Calculated properties

According to DD-r2SCAN, the hydrogen–niobium complex (H_i–Nb_Hf) in monoclinic hafnium(IV) oxide (space group P21/c) (energetically preferred configuration in each charge state) (remark: the supercell may bias an open shell's anisotropy; not checked against measurements) has a change in formation energy per unit tensile biaxial strain in the (001) plane for charge state +1 with the Fermi level at the valence band maximum of -8 meV/% and a strain derivative of the defect formation energy under uniaxial tension along [100], charge state +1, Fermi level at the VBM of 28 meV/%.
According to DD-r2SCAN, Zr on Ga's site next to interstitial O in beta-Ga2O3 (space group C2/m) (in its lowest form at each charge) (remark: the pair may not be bound; the supercell may bias an open shell's anisotropy; not checked against measurements) has a change in formation energy per unit tensile biaxial strain in the (001) plane for charge state +2 with the Fermi level at the valence band maximum of -267 meV/% and a strain derivative of the defect formation energy under uniaxial tension along [100], charge state +2, Fermi level at the VBM of -29 meV/%.
At the DD-r2SCAN level, C on O's site next to Zr on Al's site in alpha-Al2O3 (space group R-3c) (in its lowest form at each charge) (remark: the supercell may bias an open shell's anisotropy; not checked against measurements) shows a slope of the defect formation energy versus biaxial strain in the (001) plane (tensile positive) for charge state 0 of -461 meV/%, a strain sensitivity of the defect formation energy under [100] uniaxial tensile stress, signed minimum over orientations (q = 0) of -173 meV/% and a dE_f/dε for uniaxial stress ∥ [100] (ε > 0 in tension, q = 0, max. over orientations) of -153 meV/%.